## barium hexafluorostannate in #225
r2SCAN results
remark: has imaginary modes
highest phonon frequency: 610 cm-1
highest longitudinal phonon frequency at gamma: 607 cm-1

## hexagonal Mn$_3$SnO$_8$ in P6$_3$mc, hexagonal
r2SCAN+U results
highest phonon frequency: 780 cm-1
mean phonon frequency: 430 cm-1
Debye temperature of the mean phonon frequency: 825 K
widest phonon gap: 25 cm-1
zero point energy: 79.9 meV/atom
isochoric specific heat at 298 K: 0.506 J/(g K)

## I-Cu$_2$MoS$_4$
r2SCAN+rVV10 results
highest phonon frequency: 469 cm-1
highest longitudinal phonon frequency at gamma: 469 cm-1
mean phonon frequency: 232 cm-1
Debye temperature of the mean phonon frequency: 444 K
widest phonon gap: 139 cm-1
zero point energy: 43.1 meV/atom

## Sr6Sb2AsP in P21/c
r2SCAN+rVV10 results
highest phonon frequency: 268 cm-1
highest longitudinal phonon frequency at gamma: 268 cm-1
mean phonon frequency: 114 cm-1
Debye temperature of the mean phonon frequency: 219 K
widest phonon gap: 29 cm-1
zero point energy: 21.2 meV/atom

## triclinic CsC$_4$O$_3$N$_2$H$_4$I in P$\bar{1}$, triclinic
r2SCAN results
highest phonon frequency: 3237 cm-1
highest longitudinal phonon frequency at gamma: 3235 cm-1
mean phonon frequency: 901 cm-1
Debye temperature of the mean phonon frequency: 1728 K
widest phonon gap: 1211 cm-1
zero point energy: 167.5 meV/atom

## orthorhombic BaPdS$_2$ in Cmcm, orthorhombic
r2SCAN+rVV10 results
highest phonon frequency: 343 cm-1
mean phonon frequency: 172 cm-1
Debye temperature of the mean phonon frequency: 330 K
widest phonon gap: 0 cm-1
zero point energy: 31.9 meV/atom
isochoric specific heat at 298 K: 0.302 J/(g K)

## orthorhombic HfTe$_5$ in Cmcm, orthorhombic
r2SCAN+rVV10 results
remark: may be too low, without LO-TO splitting
highest phonon frequency: 210 cm-1

## rhombohedral Cd$_4$ZnS$_5$ in R3m, rhombohedral
r2SCAN results
highest phonon frequency: 330 cm-1
highest longitudinal phonon frequency at gamma: 330 cm-1
mean phonon frequency: 179 cm-1
Debye temperature of the mean phonon frequency: 343 K
widest phonon gap: 42 cm-1
zero point energy: 33.3 meV/atom

## orthorhombic Ta$_2$C in Pnma, orthorhombic
r2SCAN results
highest phonon frequency: 720 cm-1
mean phonon frequency: 323 cm-1
Debye temperature of the mean phonon frequency: 619 K
widest phonon gap: 372 cm-1
zero point energy: 60.0 meV/atom
isochoric specific heat at 298 K: 0.158 J/(g K)

## monoclinic Ta$_2$O$_5$ in C2/m, monoclinic
r2SCAN results
highest phonon frequency: 1028 cm-1
highest longitudinal phonon frequency at gamma: 1008 cm-1
mean phonon frequency: 368 cm-1
Debye temperature of the mean phonon frequency: 707 K
widest phonon gap: 0 cm-1
zero point energy: 68.5 meV/atom

## NiAu2GeO4 in P2/m
r2SCAN+U results
remark: may be too low, without LO-TO splitting
highest phonon frequency: 722 cm-1

## rhombohedral ScWN$_3$ in R3c, rhombohedral
r2SCAN results
highest phonon frequency: 961 cm-1
mean phonon frequency: 394 cm-1
Debye temperature of the mean phonon frequency: 757 K
widest phonon gap: 64 cm-1
zero point energy: 73.3 meV/atom
isochoric specific heat at 298 K: 0.337 J/(g K)